DFT results

## orthorhombic SrO2 in No. 71
HSE06 results
theoretical energy band gap: 4.25 eV

## hexagonal V2GaN(10-12) surface in No. 194
r²SCAN results
specific surface energy: 1.81 J/m^2

## Sr3Fe2O5 in Immm
r²SCAN results
net magnetic moment μ: 0.00 μ_B/atom

## cubic ZrVF6 in No. 225, temperature: 800
PET-OMat, by classical dynamics results
average linear CTE (300–800 K, MD with a universal MLIP): -0.7 10⁻⁶/K

## Na3Ag3Bi2 in R-3m
r2SCAN+rVV10 results
E_form: -0.23 eV per atom

## orthorhombic La3Co2Sn7 in No. 65
r²SCAN results
ρ_calc: 7.64 g/cc
energy relative to the most stable decomposition products: 4 meV/atom
cohesive energy of the solid: 4.22 eV per atom
D(E_F): 0.60 per eV per atom

## CdSc2O4 in Fd-3m
r²SCAN results
G-modulus: 59 GPa
Young's modulus: 158 GPa

## LiAlO2 in P41212
AFQMC on cohesion (against r2SCAN) results
auxiliary-field quantum Monte Carlo correction to the cohesive energy: 0.02 eV per atom

## tetragonal MgCdSi2P4 in No. 82
r²SCAN results
ρ_calc: 3.13 g/cc
energy relative to the most stable decomposition products: -2 meV/atom
cohesive energy of the solid: 3.62 eV per atom

## stannite Cu2CdSiTe4 in I-42m
HSE06+D3 results
theoretical energy band gap: 1.42 eV

## NbCo2Ni in R-3m
PBEsol+DMFT at 600 K with a fixed double counting, paramagnetic results
DMFT bandgap E_g in the PM phase: 0.0 eV
DMFT mass renormalization: 1.54
γ_DMFT per f.u.: 14.8 mJ/(mol K²)
largest equal-time local moment ⟨m_z²⟩^(1/2) from dynamical mean-field theory (DMFT): 1.74 Bohr magnetons
maximum single-axis long-lived local moment of the paramagnetic phase from DMFT: 0.30 Bohr magnetons

## orthorhombic CaB2C6 in No. 65
r2SCAN, harmonic results
min. optical phonon freq. at Γ (DFT-r2SCAN, neg. if imag.): 131 cm^-1
highest Γ-point phonon frequency without LO-TO splitting (r2SCAN): 1397 cm^-1
lowest phonon frequency at cell-doubling wave vectors from r2SCAN (negative values denote imaginary modes): 76 cm^-1
largest imaginary phonon frequency (r2SCAN, given as negative, 0 if none): 0 cm^-1
highest phonon frequency calculated with r2SCAN: 1451 cm^-1
average phonon frequency ⟨ω⟩ calculated with r2SCAN: 767 cm^-1

## trigonal BaSiTeO6 in No. 149
HSE06 results
theoretical lowest direct bandgap: 5.50 eV

## SrTeO3 in P21/c, (100) surface
r²SCAN results
specific surface energy: 0.20 J/m^2

## monoclinic CsCo3O6 in No. 12
r2SCAN+U results
G-modulus: 31 GPa
Young's modulus: 80 GPa

## monoclinic K3YF6 in No. 14
HSE06 results
theoretical energy band gap: 8.74 eV

## monoclinic NbW4 in No. 12
r2SCAN+rVV10 results
E_form: -0.04 eV per atom

## Sr3PN in Pm-3m
AFQMC on cohesion (against r2SCAN) results
auxiliary-field quantum Monte Carlo correction to the cohesive energy: -0.12 eV per atom

## triclinic Cu5Cr2O10 in No. 2
r2SCAN+U results
net magnetic moment μ: 0.00 μ_B/atom

## orthorhombic Hf3GeN in No. 63
the RPA on formation and cohesion (on r2SCAN's orbitals) results
RPA cohesive energy: 6.65 eV per atom
RPA energy of formation ΔE_f: -1.119 eV per atom

## La12Ni6Zn in Im-3, (100) surface, no spin
r²SCAN results
specific surface energy: 0.90 J/m^2

## BaSiP2 in I-42d, (110) surface
r²SCAN results
ionization potential: 4.17 eV

## rhombohedral ScInSe2 in No. 166
r2SCAN+rVV10 results
bulk modulus: 48 GPa

## monoclinic ScV2O6 in No. 8
r2SCAN+U results
E_form: -2.81 eV per atom

## TiAl3-type VPt3(114) surface
r²SCAN results
specific surface energy: 2.14 J/m^2

## orthorhombic Ca2Pt2Ge in No. 43
r²SCAN results
bulk modulus: 79 GPa

## rock-salt LaSb
a learned potential, Reuss's bound at 300 K, on a structure that the potential relaxed and DFT didn't results
Reuss-averaged bulk modulus B_R at 300 K (ML potential): 58.5 GPa
experiment: bulk modulus 71.5 GPa

## bilayer Ruddlesden–Popper La3Ni2O7 in No. 63
r²SCAN results
net magnetic moment μ: 0.00 μ_B/atom

## CuInSnS4 in Imma
the RPA on formation and cohesion (on r2SCAN's orbitals) results
remark: from white Sn
RPA energy of formation ΔE_f: -0.62 eV per atom

## ye'elimite (Ca4Al6O12(SO4)) in No. 217
diffusion Monte Carlo on cohesion (with LDA's fixed nodes, against r2SCAN) results
DMC correction to E_coh: -0.09 eV per atom

## hexagonal TiCuSn in No. 186
r²SCAN results
E_form: -0.24 eV per atom

## rhombohedral GdNi3 in No. 166
r²SCAN results
theoretical energy band gap: 0.00 eV